Calculated properties

1. SrPd4In6 (space group I-42m, No. 121): DFT-r2SCAN computed E_gap 0.00 eV
2. Y3GeTe2 (space group C2/m, No. 12): r2SCAN+rVV10 CIELAB lightness L* 65, a* value -1, b* 3, CIELAB chroma C* 3
3. Cs9ScO4 (space group I4/mcm): r2SCAN+rVV10 average Bader charge of Cs 0.43 e, average Bader charge of Sc 1.90 e, average Bader charge of O -1.44 e
4. Hf2Zr3In (space group Pmc21, No. 26): DFT-r2SCAN ΔHf -0.11 eV/atom
5. La2CdO4 (space group C2/m, No. 12): DFT-r2SCAN mean atoms-in-molecules (AIM) basin volume for La 18.8 Å3, mean atoms-in-molecules (AIM) basin volume for Cd 20.9 Å3, mean atoms-in-molecules (AIM) basin volume for O 15.6 Å3
6. Cs2GeBr2Cl4 (space group I4/mmm): r2SCAN+rVV10 Vzz(Cl) 19.9 ×10²¹ V/m², chlorine electric field gradient (EFG) asymmetry parameter 0.03, Cl quadrupolar coupling constant CQ (absolute value) 39.3 MHz, highest zero-field quadrupole resonance frequency of the Cl nuclei 19.6 MHz
7. Co3IrTe8 (space group C2/m, No. 12): r2SCAN+rVV10 real part of the dielectric constant at a wavelength of 633 nm 3.3, imaginary permittivity ε″ at 633 nm 20
8. BaAs2Se4 (space group Cc, No. 9): r2SCAN+rVV10 average Bader charge of Ba 1.49 e, average Bader charge of As 0.47 e, average Bader charge of Se -0.61 e
9. Sr2Mg3Au4Al (space group P-4m2, No. 115): DFT-r2SCAN optical absorption per unit volume of a small spherical particle in water between 400 and 700 nm 23 μm²/μm³, optical absorption per unit volume of a small spherical particle in water between 700 and 1350 nm 3.9 μm²/μm³
10. ScTiCo2Sb2 (space group Pmn21, No. 31): DFT-r2SCAN mean atoms-in-molecules (AIM) basin volume for Sc 11.0 Å3, mean atoms-in-molecules (AIM) basin volume for Ti 11.0 Å3, mean atoms-in-molecules (AIM) basin volume for Co 16.1 Å3, mean atoms-in-molecules (AIM) basin volume for Sb 26.0 Å3
11. Nb3CSb (space group Cmcm, No. 63): DFT-r2SCAN Vzz(C) -0.65 ×10²¹ V/m², carbon electric field gradient (EFG) asymmetry parameter 0.11, Vzz(Sb) -5.17 ×10²¹ V/m², antimony electric field gradient (EFG) asymmetry parameter 0.16, Sb quadrupolar coupling constant CQ (absolute value) 67.8 MHz, highest zero-field quadrupole resonance frequency of the Sb nuclei 20.2 MHz
12. Y4PtAsSe2 (space group P2/m, No. 10): DFT-r2SCAN density of electronic states at εF 0.60 per eV per atom
13. BaSrSn (space group Pnma, No. 62): DFT-r2SCAN Pugh ratio (K/G) 1.62, compressional wave velocity 3.21 km s⁻¹, transverse elastic wave velocity vt 1.87 km s⁻¹, average speed of sound 2.08 km s⁻¹, Debye temperature 178 K, minimum lattice contribution to the thermal conductivity 0.32 W m⁻¹ K⁻¹
14. SrAgTe2S4 (space group I-42m, No. 121): DFT-r2SCAN cell volume per atom 24.3 Å^3/atom
15. FeAl2(PO4)3 (space group P1, No. 1): r2SCAN+U shifted to the HSE06 gap optical absorption edge at 1 μm⁻¹ (direct transitions only) 4.63 eV, computed optical absorption onset relative to Eg 0.00 eV, optical absorption edge at 10 μm⁻¹ (direct transitions only) 4.79 eV, α_direct at λ = 589 nm 0.00 per μm, photovoltaic efficiency limit of a 0.5 μm film from direct optical transitions 0.0 %
16. Th2Cd3Sn3 (space group Pmmm, No. 47): DFT-r2SCAN hyperbolic bandwidth 0.00 eV, absorptive part ε2 of the interband dielectric function averaged from 800 to 2500 nm 43